Calculated properties

With rVV10, we obtain for FeMnO2 in P4/mmm, tetragonal a total magnetic moment per atom of 1.70 μB per atom.

Calculations on V2Pt2S6TeSe in Cm with r²SCAN+D3(BJ) yield a total magnetic moment per atom of 0.17 μB per atom.

With r²SCAN+rVV10, we obtain for Fe6GaGe in P4/mmm, tetragonal a total magnetic moment per atom of 1.85 μB per atom.

Calculations on Zr3MnO in Pm-3m (-3% uniaxial strain along [110]) with r2SCAN yield a total magnetic moment per atom of 0.55 μB per atom.

With PBEsol+U, we obtain for F4FeLi in I-4, tetragonal a total magnetic moment per atom of 0.83 μB per atom.

Calculations on Au3MgMn2 in P4/mmm, tetragonal with HISS (remark: not the ground state) yield a total magnetic moment per atom of 1.54 μB per atom.

Calculations on Fe2GdSi2 in I4/mmm, tetragonal with PBEsol+SOC yield a total magnetic moment per atom of 1.39 μB per atom.

With BLYP, we obtain for FeGaMnPt in F-43m, cubic (constrained to the MnFeNiGa lattice) a total magnetic moment per atom of 1.02 μB per atom.

Calculations on FeGaSi in F-43m, cubic (constrained to the FeGaGe lattice) with r2SCAN (remark: doubtful: the cells may be in different spin or electronic states, so their differences needn't come from the stated change) yield a total magnetic moment per atom of 0.64 μB per atom.

Calculations on F6NaRu in R-3, rhombohedral ((0001)-plane biaxial strain: -1%) with r²SCAN+rVV10 yield a total magnetic moment per atom of 0.38 μB per atom.

With PBEsol+SOC, we obtain for Cu2NiO4Si in P2/m, monoclinic a total magnetic moment per atom of 0.25 μB per atom.

With r2SCAN, we obtain for MnTe4Zn3 in P-42m, tetragonal ((110)-plane biaxial strain: -0.8%) a total magnetic moment per atom of 0.00 μB per atom.

With vdW-DF-C09, we obtain for rhombohedral FeLaO3 in R-3c, rhombohedral ((0001)-plane biaxial strain: +2.4%) a total magnetic moment per atom of 0.75 μB per atom. As measured, unstrained FeLaO3 (orthorhombic perovskite, Pnma) has a saturation moment per atom of 0.0088 μB (single crystal, in a saturating field, weak ferromagnetic moment of canted antiferromagnet).

Calculations on Nb5Fe in P4/mmm with HSEsol (remark: doubtful) yield a total magnetic moment per atom of 0.05 μB per atom.

With rev-vdW-DF2, we obtain for Ni3SiZn3 in R-3m, rhombohedral (constrained to the Ni3Zn3Ga lattice) a total magnetic moment per atom of 0.00 μB per atom.

Calculations on MnSi2 in P4/mmm, tetragonal with WC yield a total magnetic moment per atom of 0.13 μB per atom.